Calculated properties

Q: What does TM give for a (110)-oriented surface of SnZnRhIr (space group F-43m) (film 6.6 angstroms in thickness)?
A: The E_vac − EF is 4.82 eV.

Q: What does r2SCAN+rVV10 give for a (100)-oriented surface of CoRuScP2 (space group I-4m2) (film 7.6 angstroms in thickness)?
A: The E_vac − EF is 4.50 eV.